{"formula": "GdRh2", "sg": "Fd-3m", "case": "(111) surface, ending in half a plane of Rh over Gd", "xc": "DFT (r2SCAN)", "E_surf [J/m^2]": 1.87}
{"formula": "beta-TeO₂", "case": "O–Te antisite pair, charge: 0", "xc": "r²SCAN+rVV10", "remark": "ends as another defect, in which an exchanged atom lies far from the site that it was given", "formation energy of a close antisite pair [eV]": 8.89}
{"formula": "Zr₃O₃N₂", "sg": "Cm", "case": "vacant nitrogen site, at (0.56, 0, 0.36), Wyckoff 2a", "xc": "hybrid DFT (HSE06)", "remark": "further charges may be stable", "ε(3+/2+) − Ev [eV]": 1.74, "Ec − ε(3+/2+) [eV]": 2.14, "ε(2+/1+) − Ev [eV]": 2.21, "Ec − ε(2+/1+) [eV]": 1.67}
{"formula": "In₆PdRhBa₂(011) surface", "sg": "Immm", "case": "Pd-terminated, with Ba beneath", "xc": "DFT (r2SCAN)", "work function Φ [eV]": 3.44}